{"compound": "La5Rh2In2", "space_group": "Cmce", "method": "DFT (r2SCAN)", "heat of formation [eV per atom]": -0.61}
{"compound": "RbNa2Bi", "space_group": "Pmmn", "method": "r²SCAN+rVV10", "heat of formation [eV per atom]": -0.49}
{"compound": "MgNiGa5", "space_group": "P4/mmm", "method": "DFT (r2SCAN)", "heat of formation [eV per atom]": -0.15}
{"compound": "Ba13Nb14O42", "space_group": "P-1", "method": "DFT (r2SCAN)", "heat of formation [eV per atom]": -3.12}
{"compound": "Rb3KO2", "space_group": "C2/m", "method": "r²SCAN+rVV10", "heat of formation [eV per atom]": -1.14}
{"compound": "Zr₉Mo₄Fe", "space_group": "P6₃/mmc, hexagonal", "method": "DFT (r2SCAN)", "heat of formation [eV per atom]": -0.04}
{"compound": "ZrNiPt₂", "space_group": "P4/mmm, tetragonal", "method": "DFT (r2SCAN)", "heat of formation [eV per atom]": -0.91}
{"compound": "Fr₂NaBiBr₆", "space_group": "Fm3̄m, cubic", "method": "r²SCAN+rVV10", "heat of formation [eV per atom]": -1.55}
{"compound": "CsKPb2Cl6", "space_group": "R3", "method": "r²SCAN+rVV10", "heat of formation [eV per atom]": -1.78}
{"compound": "NH₄CsCl₂", "space_group": "I4₁/amd, tetragonal", "method": "DFT (r2SCAN)", "heat of formation [eV per atom]": -1.02}
{"compound": "Ir2TiAl", "space_group": "I4/mmm", "method": "DFT (r2SCAN)", "heat of formation [eV per atom]": -1.08}
{"compound": "BaLa₂Mg₉", "space_group": "R3̄m, rhombohedral", "method": "DFT (r2SCAN)", "heat of formation [eV per atom]": -0.10}
{"compound": "IrZn₂", "space_group": "P4/mmm, tetragonal", "method": "DFT (r2SCAN)", "heat of formation [eV per atom]": -0.27}
{"compound": "CaZnO2", "space_group": "P3121", "method": "DFT (r2SCAN)", "heat of formation [eV per atom]": -2.33}
{"compound": "Sr2Pt6SiB", "space_group": "R-3m", "method": "DFT (r2SCAN)", "heat of formation [eV per atom]": -0.84}
{"compound": "Ca₂Pt₂Zn₃", "space_group": "C2/m, monoclinic", "method": "DFT (r2SCAN)", "heat of formation [eV per atom]": -0.73}
{"compound": "Ti₅In₄", "space_group": "I4/mmm, tetragonal", "method": "DFT (r2SCAN)", "heat of formation [eV per atom]": -0.17}
{"compound": "K₂Cd₂Te₂Se", "space_group": "C2/m, monoclinic", "method": "r²SCAN+rVV10", "heat of formation [eV per atom]": -0.93}
{"compound": "ZnV₂O₆", "space_group": "P3̄1m, trigonal", "method": "DFT (r2SCAN)", "heat of formation [eV per atom]": -2.24}
{"compound": "hollandite KRu₄O₈", "method": "DFT (r2SCAN)", "heat of formation [eV per atom]": -1.26}
{"compound": "Hf2GeAs3", "space_group": "P-4m2", "method": "DFT (r2SCAN)", "heat of formation [eV per atom]": -0.79}
{"compound": "Cs3Bi3NpSe8", "space_group": "R-3m", "method": "r²SCAN+rVV10", "heat of formation [eV per atom]": -1.07}
{"compound": "Rb₂MgZnBi₂", "space_group": "Ibam, orthorhombic", "method": "r²SCAN+rVV10", "heat of formation [eV per atom]": -0.47}
{"compound": "GaTi4Se8", "space_group": "R-3m", "method": "DFT (r2SCAN)", "heat of formation [eV per atom]": -1.19}